Computed values

1. fluorinated α-Al2O3(0001), with 15.3 F per nm², reaction AlBr2* + F* + SiBr4(g) → AlBr3* + SiFBr3(g) at a top Al atom (originally bonded to 3 O and 3 F), 1.37 nm² cell: rev-vdW-DF2//r²SCAN+rVV10 (remark: not checked against measurements; a state may be metastable) energy change on ligand uptake 0.34 eV
2. amorphous HfO$_2$ (6.7 F nm⁻²), reaction Hf(NMe2)2* + F* + Ga(NMe2)3(g) → Hf(NMe2)3* + GaF(NMe2)2(g) at a top Hf atom (originally bonded to 5 F and 1 O), cell area 1.19 nm²: ωB97M-V//r²SCAN+rVV10 (remark: not checked against measurements; one patch of a glass that a learned potential made; the surface is metastable, as it has a lower form) energy change on ligand uptake 0.60 eV
3. (100) HfF$_4$ surface, reaction Hf(C2H5)* + F* + C2H6(g) → Hf(C2H5)2* + HF(g) at a top Hf atom (originally bonded to 6 F), cell area 1.52 nm²: ωB97M-V//r²SCAN+rVV10 (remark: not checked against measurements) energy change on ligand uptake 2.77 eV
4. α-AlF3(01-12) with one added AlF3 unit, reaction AlI2* + F* + HI(g) → AlI3* + HF(g) at the added Al atom (originally bonded to 5 F), 1.92 nm² cell: RPBE//r²SCAN+rVV10 (remark: not checked against measurements; a state may be metastable) energy change on ligand uptake 0.64 eV